Q: What does rev-vdW-DF2 give for the band of the O-H stretch of hydrogen-bonded OH bonded to Si (the higher in wavenumber of 2 such; one mode per cell) at the reacting site after the step O-H* + Mo(NtBu)2(NMe2)2 → O-Mo(NtBu)2(NMe2)* + HNMe2 on α-cristobalite SiO2(101) with 4.9 single silanols per nm² (1.6 nm² cell) (remark: such values missed their lab check in r2SCAN+rVV10; the product may have lower forms)?
A: The harmonic frequency is 3435 cm^-1.

Q: What does HSE06 at r²SCAN's lattice give for Li_i-O_i in silicon (Si) (charge +1, Cs symmetry, local vibrational mode: the highest of 4)?
A: The ω_harm (64-site cell, 1 k-point) is 1056 cm^-1.